Crystal & Symmetry & System & Theory & Remark & Result \\
\hline
HfO2 & Pca21 & N on O's site next to Sr on Hf's site, charge 0, spin 1/2, on the O site with 3 Hf at a mean 2.10 Å, about C1 symmetry, nucleus: O with 1 N at 1.38 Å and 4 Hf at 2.25 to 2.66 Å, 1.38 Å from the atom with the most spin & r2SCAN on HSE06 geometries & the electron may be partly the host's own & quadrupole coupling eQVzz/h of ¹⁷O -11.8 MHz; net spin on the atom (in its Voronoi cell) 0.144 electrons \\
monoclinic Ga2O3 & - & Be_Ga-C_O, charge 0, spin 1/2, on the Ga site with 4 O at a mean 1.84 Å and the O site with 3 Ga at a mean 1.87 Å, about C1 symmetry, nucleus: O with 1 C at 1.47 Å and 3 Ga at 1.99 to 2.23 Å, 1.47 Å from the atom with the most spin & r2SCAN on HSE06 geometries & this charge is never the stable one & quadrupole coupling eQVzz/h of ¹⁷O -6.63 MHz; net spin on the atom (in its Voronoi cell) 0.052 electrons \\
monoclinic ZrO2 & #14 & Nb_Zr-V_O, charge -2, spin 1/2, on the O site with 4 Zr at a mean 2.21 Å, about C1 symmetry, nucleus: O with 2 Zr at 2.02 to 2.04 Å and 1 Nb at 2.07 Å, 2.07 Å from the atom with the most spin & DFT-HSE06 & the sign means little, as η is near 1 & quadrupole coupling eQVzz/h of ¹⁷O 0.89 MHz; field-gradient asymmetry η 0.98 \\
α-quartz SiO2 & - & Sn_Si-Cu_i, charge 0, spin 1/2, about C1 symmetry, nucleus: O with 1 Si at 1.61 Å, 1 Cu at 1.97 Å and 1 Sn at 2.10 Å, 2.1 Å from the atom with the most spin & PBEsol on HSE06 geometries & this charge is never the stable one; the sign means little, as η is near 1 & quadrupole coupling eQVzz/h of ¹⁷O -3.79 MHz \\
alpha-Al2O3 & R-3c & C on Al's site next to Y on Al's site, charge +2, spin 1/2, about C1 symmetry, nucleus: O with 2 Al at 1.76 to 1.81 Å and 1 Y at 2.02 Å, 2.39 Å from the atom with the most spin & r2SCAN on HSE06 geometries & - & quadrupole coupling eQVzz/h of ¹⁷O -1.78 MHz; net spin on the atom (in its Voronoi cell) 0.116 electrons \\
ordered Hf0.5Zr0.5O2 & #7 & Ta_Hf, polar orthorhombic phase, Hf and Zr in alternate (001) planes, charge -2, spin 1/2, about C1 symmetry, nucleus: O with 1 Ta at 2.14 Å, 2 Zr at 2.19 to 2.23 Å and 1 Hf at 2.24 Å, 2.14 Å from the atom with the most spin & r2SCAN on HSE06 geometries & this charge is never the stable one & quadrupole coupling eQVzz/h of ¹⁷O 1.72 MHz; net spin on the atom (in its Voronoi cell) 0.028 electrons \\
cubic Y2O3 & Ia-3 & Si on Y's site next to interstitial H, charge +1, spin 1/2, on the Y site with 6 O at a mean 2.28 Å, about C1 symmetry, nucleus: O with 1 Si at 1.67 Å and 3 Y at 2.34 to 2.63 Å, 1.67 Å from the atom with the most spin & r2SCAN on HSE06 geometries & this charge is never the stable one & quadrupole coupling eQVzz/h of ¹⁷O -3.01 MHz; net spin on the atom (in its Voronoi cell) 0.075 electrons \\
HfSiO4 & #141 & Ti_Hf-H_i, charge 0, spin 1/2, about C1 symmetry, nucleus: O with 1 Si at 1.62 Å, 1 Hf at 2.11 Å and 1 Ti at 2.17 Å, 2.17 Å from the atom with the most spin & DD-PBE0 on HSE06 geometries & the sign means little, as η is near 1 & quadrupole coupling eQVzz/h of ¹⁷O -2.98 MHz \\